DFT results

| Crystal | Functional | Modulus of the imaginary harmonic frequency of the transition structure [cm^-1] | r‡(O···H), breaking [Å] | r‡(W···C), breaking [Å] | Length of the incipient C-H bond at the first-order saddle point [Å] | Length of the incipient W-O bond at the first-order saddle point [Å] |
|---|---|---|---|---|---|---|
| gas-phase reaction WMe6 + H2O → WMe5(OH) + CH4 | PBE0-D3(BJ) | 1242 | 1.238 | 2.457 | 1.375 | 2.181 |